DFT results

Crystal & Symmetry & Method & Density of states within about 0.4 eV of the Fermi level [states/eV per atom] \\
\hline
Rh₂Si & Pnma & DFT-PBEsol & 0.648 \\